[r2SCAN] trigonal AgRhTeO6 in P-31c, no. 163 (remark: may be too low, without LO-TO splitting): maximum phonon frequency = 653 cm-1
[r2SCAN] cubic RuTeSe in P2_13, no. 198: maximum phonon frequency = 278 cm-1, maximum ωLO(Γ) = 278 cm-1, average phonon wavenumber = 183 cm-1, Debye characteristic temperature from the first moment of the phonon spectrum = 351 K, largest gap in the vibrational density of states (VDOS) = 0 cm-1, zero-point vibrational energy = 34.0 meV/atom
[r2SCAN] orthorhombic Cs2MgH4 in Pnma, no. 62: maximum phonon frequency = 1349 cm-1, average phonon wavenumber = 463 cm-1, Debye characteristic temperature from the first moment of the phonon spectrum = 888 K, largest gap in the vibrational density of states (VDOS) = 446 cm-1, zero-point vibrational energy = 86.1 meV/atom, mass-specific isochoric heat capacity at 298 K = 0.403 J/(g K)
[r2SCAN] Li4Ga3Si3O12Cl in P-43n: maximum phonon frequency = 1019 cm-1, average phonon wavenumber = 446 cm-1, Debye characteristic temperature from the first moment of the phonon spectrum = 856 K, largest gap in the vibrational density of states (VDOS) = 209 cm-1, zero-point vibrational energy = 83.0 meV/atom, mass-specific isochoric heat capacity at 298 K = 0.716 J/(g K)
[r2SCAN] tetragonal KReF8 in P4/nmm, no. 129: maximum phonon frequency = 688 cm-1, average phonon wavenumber = 319 cm-1, Debye characteristic temperature from the first moment of the phonon spectrum = 612 K, largest gap in the vibrational density of states (VDOS) = 106 cm-1, zero-point vibrational energy = 59.3 meV/atom, mass-specific isochoric heat capacity at 298 K = 0.520 J/(g K)
[r2SCAN] orthorhombic CsIOF4 in Pnma, no. 62: maximum phonon frequency = 900 cm-1, maximum ωLO(Γ) = 900 cm-1, average phonon wavenumber = 239 cm-1, Debye characteristic temperature from the first moment of the phonon spectrum = 458 K, largest gap in the vibrational density of states (VDOS) = 336 cm-1, zero-point vibrational energy = 44.4 meV/atom
[r2SCAN] monoclinic NaClO4·H2O in C2/c, no. 15: maximum phonon frequency = 3760 cm-1, maximum ωLO(Γ) = 3760 cm-1, average phonon wavenumber = 719 cm-1, Debye characteristic temperature from the first moment of the phonon spectrum = 1379 K, largest gap in the vibrational density of states (VDOS) = 1975 cm-1, zero-point vibrational energy = 133.7 meV/atom
[r2SCAN] β-Be(OH)2: maximum phonon frequency = 3621 cm-1, maximum ωLO(Γ) = 3621 cm-1, average phonon wavenumber = 1021 cm-1, Debye characteristic temperature from the first moment of the phonon spectrum = 1958 K, largest gap in the vibrational density of states (VDOS) = 2273 cm-1, zero-point vibrational energy = 189.9 meV/atom
[r2SCAN+rVV10] monoclinic NbTe2: maximum phonon frequency = 275 cm-1, average phonon wavenumber = 137 cm-1, Debye characteristic temperature from the first moment of the phonon spectrum = 263 K, largest gap in the vibrational density of states (VDOS) = 23 cm-1, zero-point vibrational energy = 25.5 meV/atom, mass-specific isochoric heat capacity at 298 K = 0.206 J/(g K)
[r2SCAN] monoclinic Rb2U2O7 in P2_1/c, no. 14: maximum phonon frequency = 875 cm-1, maximum ωLO(Γ) = 873 cm-1, average phonon wavenumber = 280 cm-1, Debye characteristic temperature from the first moment of the phonon spectrum = 537 K, largest gap in the vibrational density of states (VDOS) = 116 cm-1, zero-point vibrational energy = 52.1 meV/atom
[r2SCAN+rVV10] monoclinic In3AsSe3 in Cm, no. 8: maximum phonon frequency = 253 cm-1, maximum ωLO(Γ) = 253 cm-1, average phonon wavenumber = 136 cm-1, Debye characteristic temperature from the first moment of the phonon spectrum = 261 K, largest gap in the vibrational density of states (VDOS) = 23 cm-1, zero-point vibrational energy = 25.3 meV/atom
[r2SCAN+U] orthorhombic BaPr2NiO5 in Immm, no. 71: maximum phonon frequency = 706 cm-1, maximum ωLO(Γ) = 706 cm-1, average phonon wavenumber = 262 cm-1, Debye characteristic temperature from the first moment of the phonon spectrum = 502 K, largest gap in the vibrational density of states (VDOS) = 118 cm-1, zero-point vibrational energy = 48.6 meV/atom